Computed values

Crystal & Symmetry & System & Theory & Remark & Result \\
\hline
TaV$_2$SnS$_8$ & No. 10 & indium-on-vanadium substitution (In$_{V}$) (site 2 of 2), on 1 of 4 sublattice sites & HSE06+D3(BJ) & - & mean density of states in a window of roughly ±0.4 eV centred on E$_F$ 0.173 states/eV per atom; spin polarization ratio near the Fermi energy 64.68 %; net spin magnetic moment per cell 4.003 Bohr magnetons; maximum local spin moment 1.808 Bohr magnetons \\
TiNi$_7$ & No. 187 & neutral vacant nickel site (Vac$_{Ni}$) (site 2 of 3), 24-atom supercell, Ni-rich conditions & r2SCAN meta-GGA & - & ΔE$_f$ 1.44 eV \\
ZrNbZn6 & P4/mmm & - & r2SCAN meta-GGA & - & mean density of states in a window of roughly ±0.4 eV centred on E$_F$ 0.493 states/eV per atom \\
IrAl$_3$ & No. 194 & cobalt-on-aluminum substitution (Co$_{Al}$) (11-fold site), 16.7% Co-doped & r2SCAN-L & - & mean density of states in a window of roughly ±0.4 eV centred on E$_F$ 0.519 states/eV per atom \\
AgHg$_2$InTe$_4$ & No. 121 & bismuth-on-tellurium substitution (Bi$_{Te}$), on 1 of 16 sublattice sites & DFT (PBEsol) & doubtful & net spin magnetic moment per cell 0.428 Bohr magnetons; maximum local spin moment 0.073 Bohr magnetons \\
In$_6$Al$_2$P$_5$As$_3$ & No. 1 & neutral vacant arsenic site (Vac$_{As}$) (next to 1 Al and 3 In), 32 atoms per supercell, pure elements as reference & r2SCAN meta-GGA & - & ΔE$_f$ 3.22 eV \\
TaV$_3$Ga$_2$C$_2$ & No. 156 & (11$\bar{2}$0)-oriented surface, 4.4 Å thick & r2SCAN+D3(BJ)-ATM & - & mean density of states in a window of roughly ±0.2 eV centred on E$_F$ 0.507 states/eV per atom \\
Ca$_3$PdGa$_3$Ge$_2$ & No. 189 & (10$\bar{1}$0)-oriented surface, 6.0 Å thick & MS-PBEl & - & mean density of states in a window of roughly ±0.2 eV centred on E$_F$ 0.828 states/eV per atom \\
Co$_5$Sb$_4$ & No. 87 & - & r2SCAN meta-GGA & - & mean density of states in a window of roughly ±0.4 eV centred on E$_F$ 0.746 states/eV per atom; spin polarization ratio near the Fermi energy -39.11 %; maximum local spin moment 1.765 Bohr magnetons \\
Pt3In8Ga & Pm-3m & neutral In-on-Pt antisite, 24-atom cell, from the pure elements & PET-MAD-S 1.6 (machine-learned potential) & - & ΔE$_f$ 1.87 eV \\
Ba$_2$Pd$_6$AlSb & No. 166 & - & vdW-DF3-opt2 & doubtful: it includes the strain energy of another functional's geometry & formation energy from the elements -0.61 eV/atom \\
Pb$_5$S$_2$Se$_3$ & No. 71 & (0 0 1)-oriented surface, 10.6 Å thick & HSE06 hybrid DFT & - & nearest-neighbor distance averaged over all atoms 2.897 angstrom; slab thickness d between the centres of the outermost atoms 8.484 angstrom; minimum atomic pair distance r$_{min}$ 2.826 angstrom \\